Q: What does HSE06 give for a magnesium–oxygen divacancy (VMg–VO) in periclase (magnesium monoxide) (charge +1, spin 1/2, about C4v symmetry, nucleus: O with 5 Mg at 2.02 to 2.06 Å, 3.07 Å from the atom with the most spin, mean of 4 alike)?
A: The isotropic ¹⁷O hyperfine coupling a is -2.45 MHz, the axial ¹⁷O hyperfine coupling b (A∥ = a + 2b) is -4.05 MHz, the quadrupole coupling eQVzz/h of ¹⁷O is -0.87 MHz, the field-gradient asymmetry η is 0.66, the net spin on the atom (in its Voronoi cell) is 0.022 electrons and the net s spin on the atom (in its PAW sphere) is 0.001 electrons.

Task: estimate the r2SCAN+rVV10 result for the reaction C2H5* → H* + C2H4(g) (β-hydride elimination; the group's β H atom goes to a surface As atom that is bonded to its site) at the two atoms of one dimer (As-C2H5 and bare As) on otherwise clean GaAs(001)-c(4×4)β (at the center dimer of a dimer block, 1.28 nm² supercell) (remark: the saddle covers only part of the step).
Answer: zero-point correction to the activation barrier -0.23 eV